compound	symmetry	system	functional	result
cubic diamond (C)	-	Mg-Al pair (Mg_C–Al_C), charge +1, spin 1, about C3v symmetry, nucleus: C with 3 C at 1.49 to 1.51 Å and 1 Mg at 1.99 Å, with the most spin, mean of 3 alike	PBEsol on HSE06 geometries	A_iso(¹³C) 36.9 MHz; b(¹³C) (where A∥ = a + 2b) 21.8 MHz; Voronoi spin population of the atom 0.376 electrons
4H-SiC	P63mc	Be on Si's site next to Cl on C's site, 4H polytype, charge 0, spin 1/2, on the hexagonal site of C and the quasi-cubic site of Si, about C1 symmetry, nucleus: C with 4 Si at 1.83 to 1.90 Å, 1.83 Å from the atom with the most spin, the lower in isotropic coupling's size of 2 such	HSE06	A_iso(¹³C) 22.8 MHz; b(¹³C) (where A∥ = a + 2b) 2.33 MHz; Voronoi spin population of the atom 0.030 electrons; PAW-sphere s spin population of the atom 0.003 electrons; local p-channel spin population (PAW-sphere projection) 0.006 electrons